| formula | space group | case | method | remark | result |
|---|---|---|---|---|---|
| gaseous WF3Cl2⁺ | - | singlet, cation of: dichlorotrifluorotungsten | ωB97X-D3(BJ) | - | minimum F-W-F angle 86 °; largest angle subtended at W by two F atoms 171 ° |
| YOsB4 | Pbam | r2SCAN structure, axes c < a < b | r2SCAN+SOC | - | product of bulk resistivity and electron mean free path for current along a, with constant mean free path 27.2 ×10⁻¹⁶ Ω m²; (ρ₀λ)_b, constant mean free path 31.7 ×10⁻¹⁶ Ω m²; ρ₀λ product along c (constant mean free path approximation) 37.9 ×10⁻¹⁶ Ω m²; constant-mean-free-path ρλ (harmonic mean over the three principal axes) 31.7 ×10⁻¹⁶ Ω m² |
| clean RuAl(110) surface | - | Si atom (bonded to 2 H, and to 2 Ru and 2 Al of the surface) of intact adsorbed SiH3, θ = 1.00 nm⁻² | r2SCAN on r2SCAN+rVV10 geometries | partly dissociated, with a bond stretched by over 18%; at best metastable, as a reacted form is lower | atoms-in-molecules (AIM) charge on Si in the ground state 1.35 e; Bader atomic charge q(Si) in the core-hole final state, hole charge counted 0.44 e; ΔN$_{Bader}$ of the adsorbate (core-hole state minus ground state, overestimates charge transfer) 1.30 |
| reactant complex (RC) of CH$_3$CH$_2$OH(g) + cyclo[OSiH$_2$OSiH$_2$OSiH$_2$OSiH$_2$](g) → CH$_3$CH$_2$OSiH$_2$OSiH$_2$OSiH$_2$OSiH$_2$OH(g) | - | singlet; second reactant: a molecular model of a siloxane ring of four Si; surface modeled: silica | ωB97M-V//ωB97X-D3(BJ) | not checked against measurements | enthalpy relative to the separated reactants at 298 K -31.0 kJ/mol |